First-principles data

According to PBE, the (103) surface of LaAg2Si2 [I4/mmm] has a γ_surf of 1.0 J/m².

According to r2SCAN, the (210) Pt₂Hf surface [#62] has a γ_surf of 1.8 J/m².

According to r2SCAN, the (111) Pd₃MgB surface [#221] has a γ_surf of 1.4 J/m².

At the r²SCAN+rVV10 level, the (001) Rh₂RbP₂ surface [#139] (different surface termination) shows a γ_surf of 0.8 J/m².